| compound | space group | system | method | remark | mean distance from N to 4 Ga neighbours (for the defect's N, 64-site cell, one k-point) [Å] | mean distance from S to 3 Ga neighbours (for the defect's S, 64-site cell, one k-point) [Å] |
|---|---|---|---|---|---|---|
| zinc-blende GaAs | F-43m | N on As's site next to S on As's site, charge +1, Cs symmetry | PBEsol at r²SCAN's lattice | the cell may be too small | 2.073 | 2.471 |